First-principles data

With r2SCAN+rVV10, we obtain for a 5-atom zinc cluster on the bare (0001) face of β-Si3N4 (lowest-energy structure lying parallel to the surface) (remark: the surface is metastable, as it has a lower form) a shortest intracluster Zn–Zn distance of 2.53 angstrom, a nearest-neighbor distance to a surface N atom of 1.92 angstrom, a Q_Bader of the cluster of 1.88 e, a net spin magnetization of the cluster by Hirshfeld partitioning of 0.0 μ_B and a cluster–support adhesion energy, E_adh (gas-phase cluster fixed in the adsorbed geometry as reference, positive for binding) of 9.41 eV. Calculations on the clean RuO2(110) surface with an adsorbed Zn_6 cluster (lowest-energy structure lying parallel to the surface) with PBEsol (remark: the slab's magnetism may be an artefact) yield a shortest intracluster Zn–Zn distance of 2.48 angstrom, a nearest-neighbor distance to a surface O atom of 1.88 angstrom, a Q_Bader of the cluster of 3.40 e, a net spin magnetization of the cluster by Hirshfeld partitioning of 0.0 μ_B and a cluster–support adhesion energy, E_adh (gas-phase cluster fixed in the adsorbed geometry as reference, positive for binding) of 9.16 eV. With r2SCAN+rVV10, we obtain for the Zn_2 cluster on a 1T-SnS2 monolayer (lowest-energy structure lying parallel to the surface) (remark: the flat form isn't level) a shortest intracluster Zn–Zn distance of 2.47 angstrom, a nearest-neighbor distance to a surface S atom of 2.41 angstrom, a Q_Bader of the cluster of 0.89 e, a net spin magnetization of the cluster by Hirshfeld partitioning of 0.0 μ_B and a cluster–support adhesion energy, E_adh (gas-phase cluster fixed in the adsorbed geometry as reference, positive for binding) of 1.24 eV. With r2SCAN+rVV10, we obtain for Zn_3 on fully CH3-terminated Si(111) (one CH3 on each top Si atom) (lowest-energy structure lying parallel to the surface) (remark: may include a change of the surface itself) a shortest intracluster Zn–Zn distance of 2.69 angstrom, a nearest-neighbor distance to a surface H atom of 2.93 angstrom, a Q_Bader of the cluster of 0.04 e, a net spin magnetization of the cluster by Hirshfeld partitioning of 0.0 μ_B and a cluster–support adhesion energy, E_adh (gas-phase cluster fixed in the adsorbed geometry as reference, positive for binding) of 0.41 eV.